crystal  symmetry  system  theory  remark  surface energy [J/m2]
calcium tin oxide (Ca2Sn3O8)  C2/m  (31-1) facet  r²SCAN  -  0.98
Al4BaLa4Li10O20Si(20-1)  Cm  -  r²SCAN  may be polar  1.23
BaFGeIn(101)  P4/nmm  -  r2SCAN+rVV10  -  0.69
cesium silver chromium telluride (Cs2AgCrTe4)  Fddd  (013) facet  r2SCAN+rVV10  perhaps lowered by a distortion  0.24
CuZn2Al  Pmm2  (100) surface  r²SCAN  -  0.85
C54 titanium digermanide(011)  Fddd  -  r²SCAN  -  1.43
intermetallic Ta9Zn2(001)  P-1  -  r²SCAN  -  1.09
ordered Na0.875Li0.125(112)  P4/mmm  -  r²SCAN  -  0.25
Sb9Te  R-3m  (0001) surface  r2SCAN+D4  -  0.16
intermetallic IrSn2(210)  Cmce  -  r²SCAN  -  1.06
niobium pentoxide(001)  Pmmn  -  r2SCAN+rVV10  -  0.80
barium strontium uranium oxide (Ba2SrUO6)  Fm-3m  (210) facet  r²SCAN  -  0.76
CsY2Te3  P-3m1  (0001) surface  r2SCAN+rVV10  -  0.44
magnesium indium aluminum telluride (Mg5InAl9Te20)  I-4  (211) facet  r2SCAN+rVV10  -  0.51
antiperovskite AlLa3N(100)  Pm-3m  -  r²SCAN  -  0.87
intermetallic Ta2OsIr4Pd(001)  P4/mmm  -  r²SCAN  -  3.03